atomic Br adsorbed on bare Cu(111) (coverage 1.14 per nm²) was studied in rev-vdW-DF2, where its shortest Br_ads–Cu_surf bond distance equals 2.52 Å.